Task: estimate the PET-OMat-S (machine-learned potential) result for Ge substituting for Si in CdSiP2 (I-42d) (1 in 8).
Answer: substitution energy E_sub 0.44 eV

Task: estimate the HLE17 result for neutral oxygen in an interstitial position in Au3CsS2 (#164) (36-atom simulation cell).
Answer: computed width of the largest electronic gap close to EF 2.404 eV and computed gap between the highest occupied and lowest unoccupied levels 2.404 eV

Q: What does r2SCAN give for a (10-10)-oriented slab of Bi2InPd6 (approximately 13 Å thick, indexed in the unit cell of the ordered structure)?
A: The vacuum work function is 4.34 eV.

Q: What does r2SCAN give for selenium incorporated on the arsenic sublattice (8-fold site) in As3Cd4K (#166) (1-in-12 replacement)?
A: The substitution energy E_sub is -0.29 eV.

Q: What does PBEsol give for chromium incorporated on the iron sublattice in L21 Co2FeGa (x_Cr = 25%)?
A: The electronic density of states near the Fermi level (within about 0.4 eV) is 0.613 states/eV per atom, the spin polarisation in the vicinity of the Fermi level is 29.07 %, the cell spin magnetic moment is 18.01 Bohr magnetons and the maximum site-projected spin moment is 2.745 Bohr magnetons.

Task: estimate the PBEsol result for potassium thiogallate (KGaS2) (#33).
Answer: hole effective mass (harmonic mean over directions) 1.025 m_0

Task: estimate the PBEsol result for Al4Mo3Nb (#107).
Answer: volume 15.5 Å^3/atom

Task: estimate the GW (G0W0@r2SCAN) result for the (110) surface of chalcopyrite GaAlAs2 (I-42d) (10.0 Å film).
Answer: computed smallest valence-to-conduction band gap at the same k-point 2.343 eV

Q: What does r2SCAN give for La4OSn2(100) (#139) (9.6-Å-thick slab)?
A: The E_surf is 0.87 J m-2.

Task: estimate the PBEsol result for the (10-11) surface of RuPt2Al4 (R-3m) (10.8 Å film).
Answer: vacuum work function 4.42 eV

Q: What does LDA give for BC3K2N3(010) (#43) (6.6-Å-thick slab) (remark: doubtful: it includes the strain energy of another functional's geometry)?
A: The E_surf is 0.26 J m-2.

Task: estimate the r2SCAN result for Cu4Pd4Pt(001) (#139) (3.7-Å-thick slab).
Answer: average distance from each atom to its closest neighbor 2.526 Å, height difference between the highest and lowest nuclei in the film 1.846 Å and min. internuclear distance 2.454 Å